Computed values

Compound & Case & Method & Height of Sn above the clean surface's top atoms [Å] & Displacement of Sn from the lattice site [Å] & Distance from Sn to the nearest Si [Å] & Bader charge of Sn [e] & Largest displacement of a host atom [Å] \\
\hline
CoSi₂(111) slab with one Sn atom substituted at the Co site 0.7 Å below its Si-terminated surface & Sn moves off-site on relaxation & rev-vdW-DF2 & 1.61 & 2.29 & 2.73 & 0.34 & 0.12 \\